Calculated properties

antipolar orthorhombic (Pbca) HfO2 with Y on 12.5% of the cation sites and compensating vacancies on 3.12% of the O sites, with the dopants filling adjacent cation planes in turn, normal to the polar phase's c axis (stress-free, Hf28Y4O62 cell) was studied in GGA-PBEsol (remark: not checked against measurements; a more distorted form of the stress-free polar phase is lower), where its ΔE vs. Pca2_1 equals -19.3 meV per formula unit.
Within r²SCAN, Sr-doped antipolar orthorhombic Pbca Hf0.5Zr0.5O2 with 3.12% Sr on the cation sites and 1.56% charge-compensating O vacancies on the O sites (-2% biaxial strain relative to the polar phase's (001) plane, lowest-energy orientation for this phase, one Zr16Hf15SrO63 SQS cell) (remark: not checked against measurements) is found to have a ΔE vs. polar Pca21 film of -42.9 meV per formula unit.
Within r²SCAN + T-matrix, Mg at an interstitial site (Mg_{i}) in c-BN (neutral charge state) (remark: not checked against measurements) is found to have a lowest phonon resonance frequency (sharp or broad resonance) in the scattering phase shifts of 7.1 THz.
Within HSE06 on r²SCAN geometries, an O atom (bonded to 3 In and 1 Zn at 2.10 to 2.22 Å) in amorphous In-Ga-Zn oxide (In:Ga:Zn = 2:1:2) (defect-free, quenched sample 5) (remark: such values missed their lab check; a learned potential made the glass) is found to have a ¹⁷O quadrupolar coupling constant C_Q of -2.81 MHz.
the elementary step MoCl4* → MoCl3* + Cl* on Mo3Si(110) (Si termination) with CH3 pre-adsorbed at 7.4 per nm² (supercell area of 1.35 nm²) was studied in harmonic transition-state theory on RPBE//rev-vdW-DF2 (remark: the layer has a lower arrangement that the search missed; the layer rearranges into a higher form than its reference, and a lower one may exist; may be too fast, as any rise to the separated fragments isn't counted), where its log10 of the reactive sticking probability at 300 °C, assuming no blocking by the layer equals -43.2.
An O atom (bonded to 2 Ga and 2 Zn; 3.47 Å from the defect) at an O vacancy holding two H (charge 0; as two H on metals; the missing O was bonded to 2 Ga and 1 Zn; nearest metals Ga at 1.8 Å, Ga at 1.9 Å, Zn at 2.4 Å, Zn at 2.6 Å and Ga at 3.4 Å) in amorphous Ga-Zn oxide (Ga:Zn = 1:1) was studied in r²SCAN (remark: such values missed their lab check; a learned potential made the glass; includes a lasting rearrangement of the glass; the sign means little, as η is near 1), where its ¹⁷O quadrupolar coupling constant C_Q equals 3.00 MHz and its EFG asymmetry parameter η equals 0.94.
A Sb dopant on a Ga site (SbGa) in luzonite AlGa3As4 (P-43m) (ordered phase of the alloy) was studied in DD-RSH-CAM, where its maximum stable charge state equals 2 e.
the elementary step Nb(CH3)3Cl2* → Nb(CH3)3Cl* + Cl* on NbSi2(10-12) (Si termination) with N(CH3)2 pre-adsorbed at 3.3 per nm² (supercell area of 1.53 nm²) was studied in rev-vdW-DF2 (remark: the surface itself rearranges; the search may have missed a lower arrangement of the layer), where its r(Nb···Cl) of the scissile bond in the transition structure equals 3.29 Å, its TS imaginary mode frequency with a frozen slab (absolute value) equals 73 cm^-1, its Q_ads^TS (Bader, net) equals -0.82 e and its ΔE_ZPE‡ for the forward reaction equals -0.06 eV.
Within r²SCAN+rVV10, GaN(10-10) terminated by one OH per top Ga and one H per top N, loaded with 8.1 HCl/nm² (0.99 nm² supercell) (remark: a rebuilt layer, which a real surface needn't reach) is found to have a number of back bonds broken in the simulation cell of 9.
Within DD-PBE0, O interstitial in low-density amorphous InGaZnO4 (5.53 g/cm³) (site where the defect resides as a peroxide in charge state 0, first O coordinated by In (2.29, 2.29 Å), second O by In (2.12, 2.22, 2.31 Å), Fermi level at the conduction band minimum, relative to ½O2) (remark: a learned potential made the glass; not checked against measurements, and a related check on crystals missed; one site in one model; a lower form exists) is found to have an E_form, charge state -2 of -2.12 eV.
An H on metal at an O vacancy holding one H (charge -1; with two electrons trapped on metals) in a-In–Ga–Zn–O with cation ratio In:Ga:Zn = 5:1:6 was studied in HSE06 on r²SCAN geometries (remark: such values missed their lab check, which had only other elements; a learned potential made the glass; most sites may ionize in a larger cell; some sites aren't minima in HSE06; some sites include a lasting rearrangement of the glass; most sites are probably less stable than at charge +1), where its site-averaged ²H NMR quadrupolar coupling magnitude C_Q (28 sites) equals 0.062 MHz, its minimum magnitude of the ²H quadrupolar coupling constant C_Q over 28 sites equals 0.037 MHz, its ²H quadrupole coupling e²qQ/h (C_Q), largest magnitude among 28 sites equals 0.097 MHz, its 1σ variation over 28 sites in the unsigned ²H NMR quadrupolar coupling C_Q equals 0.017 MHz, its mean magnitude of the nuclear quadrupole coupling constant C_Q of ²H over the 3 sites bonded to 2 In equals 0.054 MHz and its average of abs(C_Q) for hydrogen-2 over the 3 sites where it is bound to 1 In and 1 Ga equals 0.072 MHz.
Within r²SCAN+rVV10, ferroelectric orthorhombic (Pca2_1) Hf0.5Zr0.5O2 with 1.56% uncompensated oxygen vacancies (per O site) ((111) film, +2% biaxial strain, one Hf16Zr16O63 SQS, lowest-barrier unconstrained switching path found, 32 f.u.) (remark: the saddle is unconfirmed) is found to have a transition-state volume per cation of 33.84 Å^3 and a computed band gap (at the transition state) of 1.78 eV.
Within transition-state theory with Eckart tunneling on ωB97M-V//ωB97X-D3(BJ) (ωB97X-V for some structures), the gas-phase ligand-exchange reaction MoF5 + SiH2Cl2 → MoHF4 + SiHCl2F (remark: not checked against measurements) is found to have a decadic logarithm of the reaction rate constant in cm³ per molecule per second at 100 °C in the high-pressure limit of -20.8, a decadic logarithm of the reaction rate constant in cm³ per molecule per second at 200 °C in the high-pressure limit of -19.7, a decadic logarithm of the reaction rate constant in cm³ per molecule per second at 300 °C in the high-pressure limit of -18.9 and a decadic logarithm of the reaction rate constant in cm³ per molecule per second at 400 °C in the high-pressure limit of -18.3.
Within ωB97M-V/SMD//B3LYP-D4, the aqueous cleavage of the Si-O bond of Si(OH)3-OSi(CH3)3 (a cluster model of a silylated oxide or low-k film) by H3PO4 (3 added explicit waters, c(etchant) = 1 mol/L, along the associative path) (remark: this method missed its lab check) is found to have an electronic energy change on forming the reactant complex from the isolated reactants of -58.4 kJ mol⁻¹, an electronic energy of the first transition state (Si-O bond formation) relative to the separated reactants of -16.8 kJ mol⁻¹, a ΔE_elec of the first intermediate (adduct) vs. separated reactants of -15.8 kJ mol⁻¹, a second-step (H transfer) transition-state electronic energy relative to the reactants at infinite separation of -4.6 kJ mol⁻¹, an Eel(INT2, adduct) − Eel(separated reactants) of -31.9 kJ mol⁻¹ and an electronic energy of the third transition state (hydrogen transfer) with respect to the separated reactants of 5.0 kJ mol⁻¹.
Within r²SCAN+rVV10, an F atom (in F3Si; bonded to Si, and to Hf of the surface) of reacted SiF4 (split into F3Si (on Hf and O) and F (on Hf)) on bare monoclinic HfO2(001) (coverage 0.95 per nm²) (remark: the surface is metastable, as it has a lower form; other products may be lower) is found to have a d_F-Si of 1.62 Å, a distance from adsorbate F to the bonded surface Hf atom of 2.32 Å and a height above the topmost non-hydrogen atom of the adsorbate-free surface of 0.9 Å.
Within harmonic transition-state theory on RPBE//rev-vdW-DF2, the reaction Ni(CH2CHCH2)(Cp)* → Ni(CH2CHCH)(Cp)* + H* on Al/Ni-terminated NiAl(110) precovered with 22.4 Ni per nm² (supercell area of 0.94 nm²) (remark: the surface itself rearranges; the layer rearranges into a higher form than its reference, and a lower one may exist; only an estimate, as no saddle converged; may be too fast, as any rise to the separated fragments isn't counted) is found to have a log10 of the reactive sticking coefficient at 300 °C of 0.0.
Within HSE06-D3(BJ)//r²SCAN+rVV10, the reaction O-H* + Si2Cl6 → O-Si(SiCl3)Cl2* + HCl (first ligand exchange; SiCl3 = trichlorosilyl) on hydroxylated cubic bixbyite In2O3(111) with 3.4 bridging OH groups per nm² (1.78 nm² supercell) (remark: not checked against measurements; a more strongly bound state lies off this path) is found to have a binding energy before reaction (negative if bound) of -1.86 eV.
Within r²SCAN, an Y dopant on a La site paired with a Si dopant on a La site (YLa–SiLa) in hexagonal La2O3 (P-3m1) (charge +1, C1 but nearly Cs symmetry, local vibrational mode: the 4th highest of 4) (remark: its lab check passed, but had no case like this) is found to have a ²⁸Si→³⁰Si isotope shift of the harmonic frequency for the defect's Si atom of -7.0 cm^-1.
Within ωB97X-D3(BJ), the gas-phase ligand exchange TaH3Cp2 + Zn(C2H5)2 → TaH2(C2H5)Cp2 + ZnH(C2H5) is found to have a Ta-C distance (new bond, first product) of 2.29 Å, a Mayer bond order of the new Ta-C bond in the first product of 0.98, a first product's Hirshfeld charge on tantalum of 0.33 e, a Zn–H internuclear separation for the new bond in the second-listed product of 1.54 Å, a Mayer bond index for the Zn-H bond formed in the second product of 0.94 and a charge on the zinc centre in the second product by Hirshfeld partitioning of 0.41 e.
an oxygen vacancy close to the interface between amorphous Al2O3 and (-201) β-Ga2O3 (0.7 Å into the amorphous Al2O3 from interface 2, total charge +2, reaction: H in the O vacancy + H on a nearby anion → the vacancy + H2) was studied in r²SCAN (remark: one path at one site in one model; the reactants have a lower arrangement; only H's modes are counted, with one too many at the saddle; not checked against measurements), where its ΔE_ZPE‡ (forward, H) equals -0.113 eV, its zero-point vibrational energy (ZPVE) correction to the forward barrier height, deuterium case equals -0.080 eV, its ΔZPE‡_rev (H) equals -0.056 eV, its ZPVE correction to the reverse reaction barrier with D equals -0.040 eV, its ΔZPE of reaction for H equals -0.056 eV and its ZPE correction to the reaction energy (D) equals -0.040 eV.
Within r²SCAN, an O atom (bonded to 2 In, 1 Ga and 1 Zn at 1.89 to 2.49 Å) in amorphous In-Ga-Zn oxide (In:Ga:Zn = 3:2:1) (defect-free, quenched sample 3) (remark: such values missed their lab check; a learned potential made the glass; the sign means little, as η is near 1) is found to have a ¹⁷O quadrupolar coupling constant C_Q of 2.38 MHz and an EFG asymmetry parameter η of 0.97.
Within PBEsol on HSE06 geometries, H at an interstitial site paired with a Si-on-Hf antisite (H_{i}–Si_{Hf}) in hafnon (HfSiO4) (charge +2, spin 1/2, about C1 symmetry, nucleus: O with 1 Si at 1.58 Å, 1 H at 1.81 Å and 1 Hf at 2.10 Å, 2.55 Å from the atom with the most spin) is found to have a ¹⁷O hyperfine coupling (Axx + Ayy + Azz)/3 of -8.16 MHz, an A_dip(¹⁷O) (A∥ = A_iso + 2A_dip) of -16.7 MHz, a ¹⁷O quadrupole coupling constant of -2.19 MHz and a Voronoi atomic spin population ρ of 0.105 electrons.
An Ir dopant on a N site (IrN) in TiN (Fm-3m) was studied in optB86b-vdW on r²SCAN geometries (remark: not checked against measurements), where its defect formation energy of dissolved Ir, chemical potentials set by bulk Ir and N2 equals 7.74 eV.
a single Co adatom on the Ru(0001) surface alloy with 25 at.% Bi in the outermost layer was studied in GGA-PBEsol (remark: the same calculation in r2SCAN+rVV10 missed its lab check on metal adatoms; the clean slab's structure differs between functionals; the added element's arrangement is assumed; one such structure, met by chance), where its Ead from the free atom, after surface incorporation or rearrangement equals -6.758 eV.